[r2SCAN+rVV10] SrAu₂Bi₄ (#65): reflectivity at 450 nm = 53 %, reflectivity at 550 nm = 64 %, reflectivity at 633 nm = 69 %, reflectivity at 650 nm = 70 %
[r2SCAN meta-GGA] Sr₂Pt₃AuAs₄ (#115): reflectivity at 450 nm = 40 %, reflectivity at 550 nm = 43 %, reflectivity at 633 nm = 51 %, reflectivity at 650 nm = 54 %
[r2SCAN meta-GGA] Ni2IrB (Cmcm): reflectivity at 450 nm = 54 %, reflectivity at 550 nm = 62 %, reflectivity at 633 nm = 66 %, reflectivity at 650 nm = 66 %
[r2SCAN meta-GGA] Ba₂IrPd₃Sb₄ (#115): reflectivity at 450 nm = 35 %, reflectivity at 550 nm = 40 %, reflectivity at 633 nm = 47 %, reflectivity at 650 nm = 48 %
[r2SCAN meta-GGA] Mg4Pd5Sb4 (R3m): reflectivity at 450 nm = 35 %, reflectivity at 550 nm = 18 %, reflectivity at 633 nm = 31 %, reflectivity at 650 nm = 42 %
[r2SCAN meta-GGA] La₃Pd₂Cu₄ (#12): reflectivity at 450 nm = 50 %, reflectivity at 550 nm = 46 %, reflectivity at 633 nm = 44 %, reflectivity at 650 nm = 49 %
[r2SCAN meta-GGA] V₆W₅Ge (#71): reflectivity at 450 nm = 53 %, reflectivity at 550 nm = 55 %, reflectivity at 633 nm = 58 %, reflectivity at 650 nm = 58 %
[r2SCAN meta-GGA] V2NiGa (Immm): reflectivity at 450 nm = 52 %, reflectivity at 550 nm = 52 %, reflectivity at 633 nm = 52 %, reflectivity at 650 nm = 52 %